Computed values

Within HSE06 hybrid DFT, Li replacing Ga complexed with S replacing O in beta-gallium(III) oxide (remark: Li_Ga–S_O(+4) has rearranged away from the named sites) is found to have a (2+/4+) CTL above the VBM of 2.28 eV and a (2+/4+) CTL below the CBM of 1.90 eV.